Simulation summary

Task: estimate the HSE06 result for Rh6NbHf (space group P4/mmm).
Answer: formation energy -0.83 eV/atom

Q: What does vdW-DF-cx give for ZrKO3 (space group C2/m)?
A: The formation energy is -2.76 eV/atom.

Task: estimate the PBEsol+D3 result for AlGaMgSe3Te (space group P1).
Answer: formation energy -0.78 eV/atom

Q: What does LDA give for LaCsSe2 (space group P-3m1)?
A: The formation energy is -1.77 eV/atom.

Q: What does rVV10 give for Ge3S2Se4 (space group P3m1)?
A: The formation energy is -0.13 eV/atom.

Task: estimate the r²SCAN result for MgHg2ZnTe4 (space group P-4m2).
Answer: formation energy -0.49 eV/atom

Task: estimate the PET-MAD-S 1.6 (machine-learned potential) result for Al3P2N (space group P-4m2).
Answer: formation energy -0.82 eV/atom

Q: What does mBEEF give for CuIrScMg (space group F-43m)?
A: The formation energy is -0.52 eV/atom.